Calculations on the reaction Hf(NMe2)4 → C8H23HfN4* + H* (by C-H scission; Hf(NMe2)4 = tetrakis(dimethylamido)hafnium) at a full inhibitor layer of (3-aminopropyl)triethoxysilane (bound by APTES → SiC7H18NO2* + C2H5O*; 1.3 per nm²) on clean W(110) (lateral cell area: 1.48 nm²) with r2SCAN+rVV10 (remark: the reference layer relaxed to a lower form) yield a r‡(C–H) for the reacting atoms of 1.73 angstrom, a r‡(H–W) for the reacting atoms of 1.94 angstrom and a r‡(C–W) for the reacting atoms of 2.75 angstrom.
Calculations on the reaction HfCp2Me2 → C12H15Hf* + H* (by C-H scission; HfCp2Me2 = bis(cyclopentadienyl)dimethylhafnium) at a full inhibitor layer of (dimethylamino)trimethylsilane (bound by SiMe3(NMe2) → SiC5H14N* + ½ H2; 1.9 per nm²) on clean Ru(0001) (lateral cell area: 1.57 nm²) with r2SCAN+rVV10 (remark: the inhibitors move aside, over an unknown barrier) yield a r‡(C–H) for the reacting atoms of 1.50 angstrom, a r‡(H–Ru) for the reacting atoms of 1.66 angstrom and a r‡(C–Ru) for the reacting atoms of 2.07 angstrom.
Calculations on the reaction SiH2(NEt2)2 → C8H21N2Si* + H* (by C-H scission; SiH2(NEt2)2 = bis(diethylamino)silane) at a full inhibitor layer of butanethiol (bound by BuSH → C4H9S* + ½ H2; 6.1 per nm²), less one molecule per cell, on bare Cu(111) (1.48 nm² cell) with r2SCAN+rVV10 (remark: an unconfirmed saddle) yield a r‡(C–H) for the reacting atoms of 1.76 angstrom, a r‡(H–Cu) for the reacting atoms of 1.59 angstrom and a r‡(C–Cu) for the reacting atoms of 2.19 angstrom.